* anatase TiO$_{2}$(110), film thickness 6.7 Å: RPBE (remark: doubtful: it includes the strain energy of another functional's geometry) surface energy 0.98 J/m² [measured: TiO2 (anatase, I41/amd): mean surface energy = 0.7 J/m²]